r2SCAN gives Sr-substituted polar orthorhombic Hf0.75Zr0.25O2 with Sr on 3.12% of cation sites and 1.56% of the O sites vacant to compensate it (fully relaxed (zero stress), one Hf23Zr8SrO63 SQS realization, single ferroelectric domain, Voigt axes 1 ∥ long lattice vector and 3 ∥ P counted from fluorite) (remark: not checked against measurements) a piezoelectric constant e33 of -1.31 C/m², a piezoelectric constant e31 of -1.70 C/m², a piezoelectric constant e32 of -1.63 C/m², a piezoelectric constant e15 of -0.30 C/m² and a piezoelectric constant e24 of 0.57 C/m².

HSE06 predicts that polar orthorhombic (Pca21) ZrO2 with Pr on 6.25% of the cation sites and compensating vacancies on 1.56% of the O sites (stress-free, one quasi-random Zr30Pr2O63 cell, single domain, axis 1 the long one and 3 along the polarization as counted from fluorite) (remark: not checked against measurements) has a piezoelectric constant e33 of -1.43 C/m², a piezoelectric constant e31 of -1.91 C/m², a piezoelectric constant e32 of -1.80 C/m², a piezoelectric constant e15 of -0.37 C/m² and a piezoelectric constant e24 of 0.60 C/m².

LDA gives wurtzite GaN with 25% Sr and 25% Zr on the cation sublattice (unstressed single-domain crystal, disorder represented by a single Ga24Sr12Zr12N48 quasirandom cell) (remark: not checked against measurements) a piezoelectric constant e33 of 1.84 C/m², a piezoelectric constant e31 of -0.36 C/m², a piezoelectric constant e15 of -0.39 C/m² and a piezoelectric constant e31,f of a clamped film of -1.43 C/m².

PBEsol gives Yb-substituted polar orthorhombic HfO2 with Yb on 6.25% of cation sites and 1.56% of the O sites vacant to compensate it (fully relaxed (zero stress), one Hf30Yb2O63 SQS realization, single ferroelectric domain, Voigt axes 1 ∥ long lattice vector and 3 ∥ P counted from fluorite) (remark: not checked against measurements) a piezoelectric constant e33 of -1.23 C/m², a piezoelectric constant e31 of -1.29 C/m², a piezoelectric constant e32 of -1.31 C/m², a piezoelectric constant e15 of -0.18 C/m² and a piezoelectric constant e24 of 0.65 C/m².

r2SCAN gives polar orthorhombic (Pca21) HfO2 with Ce on 37.5% of the cation sites (stress-free, one quasi-random Hf20Ce12O64 cell, single domain, axis 1 the long one and 3 along the polarization as counted from fluorite) (remark: not checked against measurements; the polar phase is strongly distorted; functionals disagree widely) a piezoelectric constant e33 of -0.09 C/m².

r2SCAN gives wurtzite AlN with Sc on 16.7% of the cation sites ((0001) film at -1% biaxial strain, one quasi-random Al40Sc8N48 cell, single domain) (remark: not checked against measurements) a piezoelectric constant e33 of 1.66 C/m², a piezoelectric constant e31 of -0.70 C/m², a piezoelectric constant e15 of -0.34 C/m² and a piezoelectric constant e31,f of a clamped film of -1.36 C/m².

LDA gives wurtzite GaN with Zn on 4.17% of the cation sites and Zr on 4.17% of the cation sites (stress-free, one quasi-random Ga44Zn2Zr2N48 cell, single domain) (remark: not checked against measurements) a piezoelectric constant e33 of 0.94 C/m², a piezoelectric constant e31 of -0.48 C/m², a piezoelectric constant e15 of -0.32 C/m² and a piezoelectric constant e31,f of a clamped film of -0.75 C/m².

r2SCAN+rVV10 predicts that Sc-doped wurtzite GaN with Sc on 4.17% of cation sites (unstressed single-domain crystal, disorder represented by a single Ga46Sc2N48 quasirandom cell) (remark: not checked against measurements) has a piezoelectric constant e33 of 0.87 C/m², a piezoelectric constant e31 of -0.45 C/m², a piezoelectric constant e15 of -0.31 C/m² and a piezoelectric constant e31,f of a clamped film of -0.69 C/m².